Simulation summary

compound, case, method, remark, bulk-referenced electron affinity (positive polarization face) [eV], "EA (bulk band edge, negative polar face) [eV]"
"freestanding Hf0.5Zr0.5O2 membrane with (101) faces and 12 cation layers, derived from the polar oIII polymorph (Pca2_1)", "polar axis c, Hf and Zr in alternate planes, with 3 H2O taken up on each face and 1 × (H⁺ taken off on the positive face and H⁺ added on the negative face) per 37 Å² cell", r²SCAN+rVV10, not checked against measurements; some molecules are loosely bound and turn easily; sensitive to the arrangement of H; the k-mesh can miss a band edge, 1.12, 1.29
"freestanding HfO2 membrane with (101) faces and 6 cation layers, derived from the polar oIII polymorph (Pca2_1)", "polar axis c, with 3 H2O taken up on each face and 1 × (H⁺ taken off on the positive face and H⁺ added on the negative face) per 36 Å² cell", r²SCAN+rVV10, not checked against measurements; sensitive to the arrangement of H; the k-mesh can miss a band edge, 0.47, 0.66